Simulation summary

- RhPt₂Al₃, (110) slab, about 8 Å thick: DFT-HSE06 work function φ 4.96 eV
- (100)-oriented orthorhombic Ti₃CoSi₂ surface in Pnnm, No. 58, 12.6 Å film: DFT-r2SCAN work function φ 4.15 eV
- In4AsPSb2 in I-4: PET-OMAD-S (machine-learned potential) ΔHf -0.12 eV atom⁻¹
- CsO2Cl in Cmcm, (100) surface, 9.7 Å film: DFT-r2SCAN mean distance to the closest neighbouring atom 1.950 Å, z_max − z_min of the slab's atomic positions 8.935 Å, minimum interatomic distance 1.558 Å